Simulation summary

Ni4PtFe3 (Cmmm, orthorhombic) by r²SCAN → electronic DOS in a window of about ±0.4 eV centered on the Fermi energy 0.552 states/eV per atom, spin polarization P close to the Fermi level -49.64 %, Hill-averaged shear modulus GH 95.10 GPa, Young's modulus (Voigt–Reuss–Hill average) 248.0 GPa, largest local spin magnetic moment μ_spin 3.150 μ_B, isotropic Poisson ratio (VRH) 0.304
rock-salt ScN (Fm-3m), Li substituting for Sc, 1 in 16 by GGA-PBEsol → electronic DOS in a window of about ±0.4 eV centered on the Fermi energy 0.235 states/eV per atom
Ir9ZrHf2 (P4/mmm, tetragonal), palladium at the iridium position (site 3 of 4), dopant: Pd, 5.56% by r²SCAN → electronic DOS in a window of about ±0.4 eV centered on the Fermi energy 0.680 states/eV per atom
B2 AlRu by optB88-vdW → electronic DOS in a window of about ±0.4 eV centered on the Fermi energy 0.745 states/eV per atom
Ca4GaP (P4/mmm), Al substituting for Ga, 12.5% Al by GGA-PBEsol → electronic DOS in a window of about ±0.4 eV centered on the Fermi energy 0.513 states/eV per atom
A15 V3As (Pm-3n, cubic) by mBEEF → electronic DOS in a window of about ±0.4 eV centered on the Fermi energy 0.714 states/eV per atom
Mg4IrRhSn2 (P-6m2), neutral Rh-on-Ir antisite, 32-atom cell by r²SCAN+SOC → electronic DOS in a window of about ±0.4 eV centered on the Fermi energy 0.380 states/eV per atom
Nb2HfCN2 (I4mm, tetragonal) by HSE → electronic DOS in a window of about ±0.4 eV centered on the Fermi energy 0.221 states/eV per atom